DFT results

Calculations on the gas-phase dissociation ZrF4(NMe3) → ZrF4 + NMe3 with r²SCAN-D4//ωB97X-D3(BJ) (remark: not checked against measurements) yield a bond cleavage energy at 0 K of 1.12 eV.
Calculations on gaseous HCOF (name: formyl fluoride) with ωB97M-V without VV10//ωB97X-D3(BJ) yield a permanent electric dipole moment of 2.13 D.
With PBEsol ΔSCF on r²SCAN+rVV10 geometries, we obtain for a C atom (bonded to 3 H and C; one of 3 alike) of intact adsorbed GaEt3 on 0.25 ML O(hcp)/Ru(0001)-(2×2) (coverage 0.99 per nm²) (remark: not checked against measurements; at best metastable, as a reacted form is lower) a C 1s binding energy shift relative to C bonded to 3 H and C in gas-phase triethylgallium, after adding the work function of the adsorbate-free surface of -1.15 eV.
With PBE0-D3(BJ), we obtain for the gas-phase reaction Si(NMe2)3(NEtMe) → SiH(NMe2)3 + MeN=CHMe a transition-state imaginary wavenumber (magnitude) of 543 cm⁻¹, a TS C-H bond distance (cleaving bond) of 1.925 Å, a TS Si-N bond distance (cleaving bond) of 1.916 Å and a R$_{TS}$(Si-H) for bond formation of 1.677 Å.